Computed values

[r²SCAN] Pt-Zr compound Pt8Zr [I4/mmm, No. 139]: density of states within about 0.2 eV of the Fermi level = 0.889 states/eV per atom
[HSE] Zr-Fe-In compound ZrFe2In [P4/mmm, No. 123]: density of states within about 0.2 eV of the Fermi level = 0.397 states/eV per atom, spin polarisation near the Fermi level = 1.89 %, largest spin moment on one atom = 2.487 μB
[mBEEF] nickel lithium arsenide NiLiAs [F-43m, No. 216]: density of states within about 0.2 eV of the Fermi level = 0.533 states/eV per atom, mean Fermi velocity = 6.897 10⁵ m/s
[TASK] MnN2Se2 [P-3m1]: density of states within about 0.2 eV of the Fermi level = 0.147 states/eV per atom, spin polarisation near the Fermi level = 98.87 %, largest spin moment on one atom = 3.689 μB
[HSE] In3B2SbAs4 [Imm2]: density of states within about 0.2 eV of the Fermi level = 0.065 states/eV per atom
[WC] Ti3Cu [Pm-3m], +1% biaxial strain in the (110) plane: density of states within about 0.2 eV of the Fermi level = 1.633 states/eV per atom, mean Fermi velocity = 1.657 10⁵ m/s
[r²SCAN] iron cobalt antimonide Fe4CoSb4 [I4/m, No. 87]: density of states within about 0.2 eV of the Fermi level = 0.432 states/eV per atom, spin polarisation near the Fermi level = -1.13 %, largest spin moment on one atom = 2.745 μB
[GGA-PBEsol] CrB-type scandium monosilicide [Cmcm, No. 63], at p = 4 GPa: density of states within about 0.2 eV of the Fermi level = 0.510 states/eV per atom, mean Fermi velocity = 4.356 10⁵ m/s
[GGA-PBEsol] yttrium nickel aluminum germanide Y2NiAl4Ge2 [I4/mmm, No. 139], -2.4% isotropic strain within the (110) plane (remark: doubtful): density of states within about 0.2 eV of the Fermi level = 0.341 states/eV per atom
[AM05] Ag-Cu compound Ag9Cu [P4/m, No. 83], (100) in-plane biaxial strain of +3%, no out-of-plane cell relaxation: density of states within about 0.2 eV of the Fermi level = 0.279 states/eV per atom
[SCAN] Mg-Zr-Al compound Mg3Zr4Al [P4/mmm, No. 123]: density of states within about 0.2 eV of the Fermi level = 0.671 states/eV per atom
[LDA] Ag-Zn-Bi compound AgZnBi [C2/m, No. 12], +1.2% isotropic strain within the (010) plane: density of states within about 0.2 eV of the Fermi level = 0.265 states/eV per atom
[MS-B86bl] L12 Ni3Sn, [001] axis strained uniaxially by +1.2% (remark: doubtful: the average over energy may be far from the value at the Fermi level itself, and can even change the other way): density of states within about 0.2 eV of the Fermi level = 0.668 states/eV per atom
[PBEsol+SOC] Ag-Ga compound Ag8Ga [I4/mmm, No. 139]: density of states within about 0.2 eV of the Fermi level = 0.305 states/eV per atom
[WC] Ti-Ag compound Ti3Ag [Pm-3m, No. 221]: density of states within about 0.2 eV of the Fermi level = 1.884 states/eV per atom, mean Fermi velocity = 1.605 10⁵ m/s
[LDA+SOC] AlGa2N2Sb [P3m1, No. 156]: density of states within about 0.2 eV of the Fermi level = 0.191 states/eV per atom